Ba₃YMo₂O₉ (C2/m); r2SCAN+U; cell volume per atom 14.9 A^3/atom
Nb6NiRu (Pm-3); DFT-r2SCAN (remark: metallic, and in good metals electrons carry most of the heat); Pugh ratio (K/G) 2.47; vl 5.94 km s⁻¹; transverse wave speed cT 3.04 km s⁻¹; Debye velocity 3.41 km s⁻¹; characteristic Debye temperature Θ 397 K; minimal lattice thermal conductivity (k_min) 1.0 W/(m·K)